formula  symmetry  method  remark  E_mix (ref. CdGeP₂ and PbGeP₂, both I-42d) [meV/atom]
CdPbGe₂P₄  I-4, tetragonal  DFT (r2SCAN)  doubtful: the cell and its end members may not have kept one structure  72.12